MoSnO5 (space group Amm2, orthorhombic), P = 10 GPa
functional: MACE-MPA-0 (machine-learned potential)
average volume per atom: 14 A^3/atom